DFT results

NiAs-type niobium monosulfide, (10$\bar{1}$0) face, 11.3 Å film; HSE12s; near-Fermi-level density of states (DOS, window half-width ≈ 0.2 eV) 0.446 states/eV per atom
Heusler ScPt$_2$In; HSE06 hybrid DFT; near-Fermi-level density of states (DOS, window half-width ≈ 0.2 eV) 0.346 states/eV per atom; ⟨v$_F$⟩ 9.364 10⁵ m/s